Computed values

K2NiO2 (space group I4/mmm) was studied in PBE, where its total magnetic moment per atom equals 0.4 Bohr magnetons per atom.